1. WTa2 (No. 139), (001) slab, 9.8 Å thick film: DFT-PBEsol vacuum work function 4.1 eV
2. zincblende beryllium selenide, Ag-for-Be substitution, 1 out of 27: DD-PBE0 (remark: doubtful) cell spin magnetic moment 1 μ_B
3. NiMnS4 (No. 12), two-dimensional (2D) nanosheet, layer count 1: MS-PBEl ionization energy 5.7 eV
4. spinel ZnGa2O4 (Fd-3m), Co substituting for Zn, 1 in 4: r²SCAN+rVV10 substitution energy 1.2 eV
5. InCu3 (No. 71): DFT-PBEsol electronic DOS in a window of about ±0.4 eV centered on the Fermi energy 0.271 states/eV per atom
6. W3VN4 (No. 44): DFT-r2SCAN unit cell dimension a 2.840 Å, cell parameter along the b axis 11.25 Å, lattice parameter c 4.907 Å, ρ_calc 13.95 g/cc, average nearest-neighbor distance ⟨d_NN⟩ 2.140 Å, minimum atomic pair distance r_min 2.129 Å
7. PtCu3 (Pm-3m), Sc substituting for Pt, 1 in 8: DFT-PBEsol substitution energy -0.1 eV
8. AlInSc4N6 (No. 10), Ga-for-Al substitution, 1 out of 4: DFT-HSE06 (remark: doubtful: it includes the strain energy of another functional's geometry) substitution energy 2.1 eV